Computed values

Ru(0001) (clean surface), reaction MoCl5 → MoCl5* (between the inhibitors) at a full inhibitor layer of ethanol (bound by EtOH → C2H5O* + ½ H2; 5.7 per nm²), in-plane cell area 1.57 nm² / optB88-vdW//r2SCAN+rVV10 (remark: not checked against measurements; the inhibitors move aside, over an unknown barrier; the top may be a constrained point on the way into the layer) / ΔE‡ relative to the separated reactants -1.31 eV
Cu(111) (clean surface), reaction MoO2Br2 → MoO2Br* + Br*, in-plane cell area 0.88 nm² / optB88-vdW//r2SCAN+rVV10 (remark: r2SCAN+rVV10 missed its lab check on barriers; a structure isn't fully relaxed; an unconfirmed saddle) / ΔE‡ relative to the separated reactants -1.16 eV